Simulation summary

S1 V1 [Pmmn, no. 59]
functional: r2SCAN+rVV10
crystal density: 4.39 g/cm3
energy relative to competing phases: 112 meV/atom
atomisation energy per atom: 5.23 eV/atom
experimental value: S1 V1 (hexagonal, P63/mmc): density 4.89 g/cm³ (theoretical density)

Tl2PdSe2 [Pbam]
functional: r2SCAN
crystal density: 8.55 g/cm3
energy relative to competing phases: 0 meV/atom
atomisation energy per atom: 3.11 eV/atom
electronic density of states at the Fermi level N(E_F): 0.04 per eV per atom

rhombohedral YOCl
functional: rev-vdW-DF2
crystal density: 4.04 g/cm3
energy relative to competing phases: -106 meV/atom

Li2Ti3Al5 [Pmma]
functional: r2SCAN
crystal density: 2.99 g/cm3
atomisation energy per atom: 3.85 eV/atom
electronic density of states at the Fermi level N(E_F): 0.454 per eV per atom